First-principles data

When Ga₄SSe₃ (P6₃mc, hexagonal) (uniaxial strain ∥ [11̄00]: -2.4%) is calculated with r2SCAN+D3(BJ) (remark: doubtful), the lattice parameter c is 31.96 angstrom.
When ScGa2AlN4 (I-4) is calculated with DFT-PBEsol, the cell volume per atom is 11.8 A^3/atom.